NbGe2 in P6_422, No. 181 | r²SCAN | unscreened Drude plasma energy 3.41 eV | minimum principal-axis bare plasma energy ħω_p,min 3.25 eV | first (lowest) plasmon energy 19.45 eV | solar absorptance α_s (opaque) 45 % | VLT (10 nm film) 13 % | hyperbolic bandwidth 0.00 eV